Simulation summary

Formula	Space group	System	Method	Largest magnetic moment on any atom calculated with PBEsol+U+V [μ_B]
Cu2ZnO4	Fd-3m	element: Cu	PBEsol+U+V (U and V by linear response)	0.95
BaNi4O8	R-3m	element: Ni	PBEsol+U+V (U and V by linear response)	1.66
Ba2NiTaO6	R-3m	element: Ni	PBEsol+U+V (U and V by linear response)	1.74
LiCuFeF6	P2	element: Cu	PBEsol+U+V (U and V by linear response)	3.94
TiVF6	Fm-3m	element: Ti	PBEsol+U+V (U and V by linear response)	2.22
Na2WTcO6	P21/m	element: Tc	PBEsol+U+V (U and V by linear response)	1.51
Rb2NiPdF6	P4/mmm	element: Pd	PBEsol+U+V (U and V by linear response)	1.72
Fe3O4	C2/m	element: Fe	PBEsol+U+V (U and V by linear response)	3.89